compound; system; functional; remark; grafting energy per molecule from the vapour onto the ungrafted surface (favourable when negative) [eV]; Φ_bare [eV]
bare Cu(100) substrate; ordered monolayer of the phosphonic acid C12H11O3P (R-PO(OH)2 → RPO3H* + ½ H2, R = biphenyl-4-yl), 4.51 molecules per nm², 2 per cell; BEEF-vdW on rev-vdW-DF2 geometries; not checked against measurements; -1.66; 4.73